Simulation summary

MoS2, atomically thin sheet, +1.6% in-plane uniaxial strain perpendicular to the shortest lattice vector, other dimensions fixed / GGA-PBE / ionization potential 5.90 eV
Zr3Si5C8 (P3m1) / GGA-PBE / volume 12.7 Å³ per atom